NaAgSc2Te3Se (space group P4/mmm)
functional: DFT (PBEsol)
V/N: 24.3 Å³ per atom

rock-salt lead selenide(001) surface, slab thickness = 18.5 Å
functional: WC
electron affinity: 3.82 eV
measured: PbSe (Fm-3m): electron affinity 4.2 eV

tetragonal Ti-Ag compound TiAg (space group P4/nmm, no. 129)
functional: DFT (PBE)
near-Fermi-level density of states (DOS, window half-width ≈ 0.4 eV): 0.522 states/eV per atom

C49 zirconium disilicide(001) surface, slab thickness = 9.1 Å
functional: PBE+rVV10L
near-Fermi-level density of states (DOS, window half-width ≈ 0.2 eV): 0.325 states/eV per atom

SrCd2Sb2 (space group P-3m1), (11-20) surface, 4.7 Å film
functional: r2SCAN meta-GGA
computed Eg^dir: 1.612 eV

rhombohedral cesium oxide(11-20) surface (space group R-3m, no. 166), slab thickness = 10.7 Å
functional: AM05
surface formation energy: 0.22 J/m2

CdZn4S4Se (space group R3m)
functional: Stillinger-Weber (force field)
bulk modulus B0: 81 GPa

orthorhombic ordered Hf0.5Ti0.5WO4(010) surface (space group Cmmm, no. 65), slab thickness = 3.4 Å
functional: PET-MAD-S 1.6 (machine-learned potential)
surface formation energy: 1.54 J/m2